The O_C–O_C pair in 4H-silicon carbide (4H polytype, charge -1, spin 1/2, on the hexagonal site of C and the hexagonal site of C, about C1 symmetry, nucleus: Si with 1 O at 1.86 Å and 3 C at 1.92 to 1.94 Å, with the most spin) was studied in PBEsol on HSE06 geometries, where its local spin population from Voronoi analysis equals 0.195 electrons. the Co–W pair (neutral atoms, isolated) (lowest electronic state found, head-on collision, by centre-of-mass energy) was studied in scalar-relativistic MP2 (remark: not checked against measurements; lacks spin-orbit coupling, which matters here), where its r_min(E = 100 eV) equals 1.041 Å. Within HSE06 on r2SCAN+rVV10 geometries, Pca2₁ ZrO2 with 6.25% Sn on the cation sites (stress-free, one quasi-random Zr30Sn2O64 cell, uniform polarization reversal with the polar and spacer layers swapping roles) (remark: not checked against measurements; may be too low, as this method's own top may lie elsewhere; another path to the same state is lower) is found to have a polarization switching barrier of 30.6 meV per formula unit. A Mg_Zr center in t-zirconium oxide (with the pure elements as reservoirs) was studied in rev-vdW-DF2 with HSE06 band edges (remark: not checked against measurements), where its formation energy for EF in the middle of the band gap equals 3.83 eV and its equilibrium charge state for a mid-gap Fermi level equals -2 e. SiMe3(NMe2) adsorbed on bare Cu2O(111) (coverage 0.81 per nm², intact) was studied in r2SCAN+rVV10 (remark: the surface is metastable, as it has a lower form), where its surface distortion energy equals 0.60 eV, its distortion energy of the adsorbate, E_dist,ads equals 0.32 eV, its adsorbate-slab interaction energy, excluding deformation energies equals -2.72 eV and its ΔEc,nl on adsorption (nonlocal dispersion term) equals -0.53 eV. the gas-phase reaction Sn(NMe2)4 + H2O → Sn(NMe2)3(OH) + HNMe2 was studied in PBE0-D3(BJ), where its magnitude of the imaginary frequency at the transition state equals 926 cm^-1, its dTS(O-H), breaking bond equals 1.194 Å, its dTS(Sn-N), breaking bond equals 2.164 Å, its internuclear distance of the partially formed N-H bond in the activated complex equals 1.295 Å and its internuclear distance of the partially formed Sn-O bond in the activated complex equals 2.364 Å. Within rev-vdW-DF2, the elementary step CF2C(O)CHC(CF3)O* + * → CF2C(O)CHC(CF2)O* + F* on Cu(111) (remark: this method missed its lab check) is found to have an activation energy from the adsorbed reactant of 0.85 eV. Within transition-state theory on rev-vdW-DF2//r2SCAN+rVV10, MoCl5 adsorbed on a full inhibitor layer of methanesulfonic acid (bound by MeSO3H + OH* → CH3SO3* + H2O; 3.6 per nm²), less one molecule per cell, on a-Al2O3 slab with 7.2 surface OH per nm² (1.11 nm² cell) (remark: not checked against measurements; one patch of a glass that a learned potential made; the adsorbed precursor has a lower state, perhaps behind a barrier; the slab has a lower form; with estimated vibrations) is found to have an Arrhenius activation energy of molecular desorption at 400 °C of 0.90 eV, a log10 of the rate coefficient for molecular desorption in s⁻¹ at 250 °C of 8.7, a log10 of the rate coefficient for molecular desorption in s⁻¹ at 400 °C of 10.6 and a log10 of the rate coefficient for molecular desorption in s⁻¹ at 550 °C of 11.9. Within RPBE//rev-vdW-DF2, SiCH3 on the Co/Si-terminated (100) surface of CoSi (remark: the same calculation in rev-vdW-DF2 missed its lab check) is found to have a formation energy relative to CH4(g), SiH4(g) and H2(g) of 0.21 eV. Within DFT (PBEsol), the (11-20) 180° domain wall in R3c LiNbO3 (the Y wall, at +3% biaxial strain across the polar axis) (remark: not checked against measurements) is found to have a domain wall energy density of 128.2 mJ/m² and a polarization difference across the domain wall of 151.5 μC cm⁻². Within hybrid DFT (HSE06), the C_Si–Au_Si pair in diamond cubic silicon (charge 0, spin 1/2, about Cs symmetry, nucleus: Si with 4 Si at 2.36 Å, 3.87 Å from the atom with the most spin) (remark: the isotropic part lacks core polarization) is found to have an isotropic part of the ²⁹Si hyperfine tensor of -14.1 MHz and an axial component b of the ²⁹Si hyperfine tensor (A∥ = a + 2b) of -3.16 MHz. Within harmonic transition-state theory on optB88-vdW//rev-vdW-DF2, the elementary step CH2CH* + * → CH2C* + H* on Ru(10-11) (remark: the same calculation in rev-vdW-DF2 missed its lab check on barriers) is found to have a log10 k_fwd (s⁻¹) at 200 °C of 11.9, a log10 k_fwd (s⁻¹) at 300 °C of 12.2, a log10 k_fwd (s⁻¹) at 400 °C of 12.3 and a log10 of the reverse rate constant in s⁻¹ at 300 °C, per site at unit coverages of 6.3.